Simulation summary

unsupported 6-cation-layer HfO2 (001) slab cleaved from the monoclinic P21/c phase, 2×1 cell, bare, doped with 2 La for Hf and 1 O vacancy per 53 Å² cell, dopants in the middle layers
functional: PBEsol on r2SCAN+rVV10 geometries
remark: not checked against measurements; the doped film is only metastable
solution energy (taking up hexagonal La2O3 and giving off monoclinic HfO2): 0.952 eV per La
magnitude of the change on doping in the vacuum-level step: 0.54 eV